compound; space group; case; functional; remark; result
NpH3; #164; Sr substitutional on Np (Sr_Np), substituted fraction x = 1/12; LDA; doubtful: it includes the strain energy of another functional's geometry; substitutional energy -1.08 eV
Ca2Pd3AgAs4; P-4m2; neutral Ag interstitial, 40-atom cell; PBEsol; -; density of electronic states g(E) within roughly 0.4 eV on either side of the Fermi level 0.345 states/eV per atom
MgNi6AsP3; Amm2; -; PBEsol+DMFT; -; "max. long-lived d moment (PM state) 0.057 μ_B; largest unscreened (instantaneous) d-shell local moment 1.010 μ_B; quasiparticle mass renormalisation 1.237"
BiAu4Sr4Sb; #83; -; SOGGA; -; formation enthalpy -0.68 eV/atom
ordered GaAs0.75Sb0.25; #121; neutral Ga-on-As antisite defect (Ga_As) (site 1 of 2), 40 atoms per supercell, pure elements as reference; r2SCAN+D4; -; E_form 2.14 eV
Al2PbGaPt12; #139; -; revTPSS; -; V/N 15.1 A^3/atom
Zr5Rh4Cu; P4/mmm; (110) surface, 7.0 Å film; HSE06; -; density of electronic states g(E) within roughly 0.2 eV on either side of the Fermi level 0.475 states/eV per atom
MgLa2RhO6; P21/c; -; r2SCAN; -; shortest nearest-neighbor distance 1.979 Å
Zn3CdS2Te2; #8; Ga substitutional on Zn (Ga_Zn) (site 6 of 6), substituted fraction x = 1/12; r2SCAN; -; "unit cell dimension a 28.18 Å; lattice parameter b 4.160 Å; c lattice constant 7.264 Å; mean dopant-site bond length (CN = 4) 2.637 Å; relative change in volume per atom 1.195 %"
ScTi3; Pmmn; -; PBEsol; -; density of electronic states g(E) within roughly 0.2 eV on either side of the Fermi level 1.035 states/eV per atom
Sc3AsTe2; #15; -; PBEsol; -; K_0 75 GPa
PtSeTe; P21/m; -; rev-vdW-DF2; -; density of electronic states g(E) within roughly 0.2 eV on either side of the Fermi level 0.348 states/eV per atom
Ga2ZnCu2Se2S3; #8; -; LDA; -; V/N 19.2 A^3/atom
CrMgO3; #148; (0001) slab, 9.1 Å thick film; HSE06; doubtful: it includes the strain energy of another functional's geometry; surface energy per unit area 0.49 J/m2
PdScP; #62; (001) slab, 3.7 Å thick film; HISS; doubtful: it includes the strain energy of another functional's geometry; surface energy per unit area 1.68 J/m2
NiAs-type CuSn; -; Ni substitutional on Cu (Ni_Cu), substituted fraction x = 1/16; r2SCAN; -; "unit cell dimension a 4.118 Å; c lattice constant 5.038 Å; mean dopant-site bond length (CN = 8) 2.605 Å; relative change in volume per atom -0.686 %"